Computed values

tetragonal Al2SbAs in No. 115, oxygen interstitial, alloy with an ordered atomic arrangement / HSE (remark: a lower state may be missing; this method missed its lab check) / highest stable defect charge state 1 e / lowest stable defect charge state -2 e